Calculated properties

ωB97M-V//ωB97X-D3(BJ) predicts that the dissociation of gas-phase RhF2(OH)⁺ into RhF(OH)⁺ and F (remark: not checked against measurements; a ground state's spin is unsure) has a D(0 K) of 2.09 eV.